Simulation summary

| crystal | symmetry | system | functional | static dielectric constant ε<sub>0</sub> |
|---|---|---|---|---|
| Ba<sub>2</sub>H<sub>3</sub>NO<sub>6</sub> | P-62m | +3.6% biaxial strain in the (0001) plane, other dimensions held | DFT-PBEsol | 13 |